## γ-InSe in R3m, self-trapped electron
r2SCAN+rVV10 results
remark: no self-trapped carrier was found
self-trapping energy EST: 0.00 eV

## triclinic Mg₄ZrN₄ in P-1, self-trapped hole (STH)
r²SCAN results
self-trapping energy EST: 0.36 eV
Et − Ev: 0.98 eV
energy cost of the lattice distortion: 0.62 eV

## Ca3Ga2N4 in C2/c, self-trapped hole
r²SCAN results
remark: no self-trapped carrier was found
self-trapping energy EST: 0.00 eV

## delafossite AgRhO2 in R-3m, self-trapped electron
r²SCAN results
remark: no self-trapped carrier was found
self-trapping energy EST: 0.00 eV

## BaMg2P2 in P-3m1, self-trapped electron
r2SCAN+rVV10 results
remark: no self-trapped carrier was found
self-trapping energy EST: 0.00 eV

## tetragonal CdZn₄Se₅ in I-4m2, self-trapped hole (STH)
r²SCAN results
remark: no self-trapped carrier was found
self-trapping energy EST: 0.00 eV

## SrMgB2O5 in P21/c, self-trapped electron
r²SCAN results
self-trapping energy EST: 0.75 eV
energy level below the conduction band minimum: 3.27 eV
energy cost of the lattice distortion: 2.52 eV
activation energy for hopping: 0.75 eV

## stannite-type Cu₂CdGeTe₄, self-trapped hole (STH)
r2SCAN+rVV10 results
remark: no self-trapped carrier was found
self-trapping energy EST: 0.00 eV

## orthorhombic La₃BO₃N₂ in Pnma, self-trapped hole (STH)
r²SCAN results
self-trapping energy EST: 0.38 eV
Et − Ev: 1.18 eV
energy cost of the lattice distortion: 0.80 eV

## tetragonal CaC₂ in I4/mmm, self-trapped hole (STH)
r²SCAN results
self-trapping energy EST: 0.01 eV
Et − Ev: 1.00 eV
energy cost of the lattice distortion: 0.99 eV

## PbCl2-type BaF₂, self-trapped hole (STH)
r²SCAN results
self-trapping energy EST: 1.56 eV
Et − Ev: 4.34 eV
energy cost of the lattice distortion: 2.78 eV
activation energy for hopping: 0.58 eV

## Sc2GeTe4 in C2/m, self-trapped electron
r2SCAN+rVV10 results
remark: no self-trapped carrier was found
self-trapping energy EST: 0.00 eV

## orthorhombic Al₄CO₄ in Cmc2₁, self-trapped hole (STH)
r²SCAN results
self-trapping energy EST: 0.84 eV
Et − Ev: 1.87 eV
energy cost of the lattice distortion: 1.03 eV
activation energy for hopping: 0.38 eV

## tetragonal GeSi₃ in P-4m2, self-trapped hole (STH)
r²SCAN results
remark: no self-trapped carrier was found
self-trapping energy EST: 0.00 eV

## monoclinic InSbO₄ in P2₁/c, electron self-trapping
r²SCAN results
remark: no self-trapped carrier was found
self-trapping energy EST: 0.00 eV

## GaN, electron self-trapping
r²SCAN results
remark: no self-trapped carrier was found
self-trapping energy EST: 0.00 eV

## alpha-Mg₂C₃, self-trapped hole (STH)
r²SCAN results
remark: no self-trapped carrier was found
self-trapping energy EST: 0.00 eV

## SnS2 in Fd-3m, self-trapped electron
r²SCAN results
remark: no self-trapped carrier was found
self-trapping energy EST: 0.00 eV

## rhombohedral YBiO₃ in R3c, self-trapped hole (STH)
r²SCAN results
self-trapping energy EST: 0.54 eV
Et − Ev: 1.37 eV
energy cost of the lattice distortion: 0.83 eV
activation energy for hopping: 0.25 eV

## orthorhombic MgMoTeO₆ in P2₁2₁2, self-trapped hole (STH)
r2SCAN+rVV10 results
self-trapping energy EST: 0.55 eV
Et − Ev: 1.45 eV
energy cost of the lattice distortion: 0.90 eV
activation energy for hopping: 0.15 eV

## Y(BH4)3 in Fm-3c, self-trapped hole
r²SCAN results
self-trapping energy EST: 0.84 eV
Et − Ev: 2.90 eV
energy cost of the lattice distortion: 2.06 eV
activation energy for hopping: 0.17 eV

## tetragonal Zn₃P₂S₈ in P-4n2, electron self-trapping
r²SCAN results
self-trapping energy EST: 0.42 eV
energy level below the conduction band minimum: 1.70 eV
energy cost of the lattice distortion: 1.28 eV
activation energy for hopping: 0.41 eV

## monoclinic Hf₃N₄ in C2/m, self-trapped hole (STH)
r²SCAN results
remark: no self-trapped carrier was found
self-trapping energy EST: 0.00 eV

## alpha-TeO₂, electron self-trapping
r²SCAN results
self-trapping energy EST: 0.48 eV
energy level below the conduction band minimum: 2.61 eV
energy cost of the lattice distortion: 2.13 eV

## cubic MgIn₂S₄ in Fd-3m, self-trapped hole (STH)
r²SCAN results
self-trapping energy EST: 0.09 eV
Et − Ev: 0.41 eV
energy cost of the lattice distortion: 0.32 eV

## tetragonal In₂AsP in I-42d, self-trapped hole (STH)
r2SCAN+rVV10 results
remark: no self-trapped carrier was found
self-trapping energy EST: 0.00 eV

## rhombohedral Y₄Ti₃GeO₁₄ in R-3m, self-trapped hole (STH)
r²SCAN results
self-trapping energy EST: 0.52 eV
Et − Ev: 1.61 eV
energy cost of the lattice distortion: 1.09 eV
activation energy for hopping: 0.27 eV

## ErMoO4F in P21/c, self-trapped hole
r²SCAN results
self-trapping energy EST: 0.66 eV
Et − Ev: 1.73 eV
energy cost of the lattice distortion: 1.07 eV

## chalcopyrite MgSiP₂, self-trapped hole (STH)
r²SCAN results
remark: no self-trapped carrier was found
self-trapping energy EST: 0.00 eV

## X2-Lu₂SiO₅ in C2/c, electron self-trapping
r²SCAN results
remark: no self-trapped carrier was found
self-trapping energy EST: 0.00 eV

## monoclinic Rb₂TbScTe₄ in P2/m, self-trapped hole (STH)
r2SCAN+rVV10 results
remark: no self-trapped carrier was found
self-trapping energy EST: 0.00 eV

## α-Si₃N₄ in P31c, self-trapped hole (STH)
r²SCAN results
self-trapping energy EST: 0.29 eV
Et − Ev: 0.86 eV
energy cost of the lattice distortion: 0.57 eV